PBEsol run on Ti replacing Al at the Σ7 (321) symmetric tilt boundary about [-111] in CsCl-type NiAl, one solute per 0.92 nm² of boundary area (remark: not checked against measurements) finished: Rice-Wang change in the work of separation per solute atom (negative if embrittling) (solute at its most stable site on either fracture surface) = 0.06 eV
r2SCAN run on interstitial H at the coincidence interface of tetragonal MoSi2(110) with O-terminated α-quartz SiO2(0001), 1.59 nm² of interface per solute atom, surface cell ratio 9:7, relative rotation 19°, residual SiO2 strain 4.4% / 4% (remark: this method missed its lab check; an idealized interface, with no sites tried inside the SiO2; the partner has distorted; the conductor would break within itself first; the fracture surfaces are metastable; the bare oxygen-rich face may have a lower form) finished: Rice-Wang change in the work of separation per solute atom (negative if embrittling) (solute on the MoSi2 fracture surface) = -0.02 eV, change in the work of separation per area (solute on the MoSi2 fracture surface) = 0.00 J/m²